## ordered BeZnTe₀.₅Se₁.₅ (#6), +2% isotropic strain within the (100) plane
DFT-PBEsol results
remark: without LO-TO splitting
highest zone-center phonon frequency: 488 cm⁻¹